First-principles data

grain-boundary diffusion of H along the Σ11 (113)[1-10] symmetric tilt boundary of fcc Ir; r²SCAN (remark: this method missed its lab check); E_segr vs the solute in its ground-state site in bulk Ir (<0 = bound) -0.43 eV